KSrMnRuO6 (F-43m, No. 216); DFT (r2SCAN); density: 5.55 g cm⁻³; formation energy with respect to competing phases: 80 meV per atom; energy of cohesion: 4.87 eV/atom
Bi2GaSnTe6 (C2/m, No. 12); r2SCAN+rVV10; density: 6.81 g cm⁻³; formation energy with respect to competing phases: 48 meV per atom; energy of cohesion: 2.91 eV/atom; D(E_F): 0.07 per eV per atom
ScHf2Ni9 (R-3m, No. 166); DFT-PBEsol; density: 10.41 g cm⁻³; formation energy with respect to competing phases: 6 meV per atom; D(E_F): 0.61 per eV per atom
RuOs2O6 (Pbcn, No. 60); DFT (r2SCAN); density: 10.36 g cm⁻³; formation energy with respect to competing phases: 56 meV per atom; energy of cohesion: 5.46 eV/atom; D(E_F): 0.38 per eV per atom
sinhalite (MgAlBO4); r2SCAN+rVV10; density: 3.48 g cm⁻³; formation energy with respect to competing phases: -16 meV per atom; energy of cohesion: 6.40 eV/atom [lab value: density = 3.48 g/cm³ (sinhalite, single crystal, natural gem, some iron)]
SrMnO2 (P3m1); r2SCAN+U; density: 4.64 g cm⁻³; formation energy with respect to competing phases: 138 meV per atom
Li22Cu4O13 (I4/m, No. 87); DFT (r2SCAN); density: 2.91 g cm⁻³; formation energy with respect to competing phases: 104 meV per atom; energy of cohesion: 3.90 eV/atom
NiPtS2 (P42/m); r2SCAN+rVV10; density: 8.41 g cm⁻³; formation energy with respect to competing phases: 23 meV per atom; energy of cohesion: 4.79 eV/atom
Zn3V2O8 (Cmce, No. 64); DFT (r2SCAN); density: 4.91 g cm⁻³; formation energy with respect to competing phases: 0 meV per atom; energy of cohesion: 4.96 eV/atom [lab value: density = 5000 kg/m³, or 5 g/cm³]
Lu2Zn2O5 (Pnnm, No. 58); DFT (r2SCAN); density: 8.21 g cm⁻³; formation energy with respect to competing phases: 72 meV per atom; energy of cohesion: 5.67 eV/atom
SrGdMnCrO6 (P21); r2SCAN+U; density: 6.70 g cm⁻³; formation energy with respect to competing phases: 12 meV per atom
TaNiB (Pnma, No. 62); DFT-PBEsol; density: 12.92 g cm⁻³; formation energy with respect to competing phases: -29 meV per atom; D(E_F): 0.09 per eV per atom
ZrTa2B4 (Immm, No. 71), without spin polarization; DFT (r2SCAN); density: 10.91 g cm⁻³; energy of cohesion: 7.56 eV/atom; D(E_F): 0.138 per eV per atom
TbCrO3 (Pnma, No. 62); DFT (r2SCAN); density: 7.83 g cm⁻³; formation energy with respect to competing phases: -72 meV per atom
NaFeSe2 (P1); r2SCAN+rVV10; density: 4.10 g cm⁻³; formation energy with respect to competing phases: 54 meV per atom; energy of cohesion: 3.58 eV/atom
LiSn2As2 (R3m, No. 160); rev-vdW-DF2; density: 5.09 g cm⁻³; formation energy with respect to competing phases: 37 meV per atom; D(E_F): 0.34 per eV per atom